Simulation summary

crystal  method  remark  reaction energy of formation from gaseous CH₄, SiH₄, HF and H₂ [eV]
SiF₂CH₃ adsorbate on Ru(0001)  rev-vdW-DF2  this method missed its lab check  -3.52